Computed values

We ran HSE06 on Cr incorporated on the Hf sublattice in monoclinic HfO2 (space group P21/c, no. 14) (total magnetization (μB): 1 for q = +1, 2 for q = 0) (remark: the host also self-traps holes; such energies were too low in their lab check) and found that its optical ionization energy (vertical) for hole detrapping from charge +1 is 1.99 eV.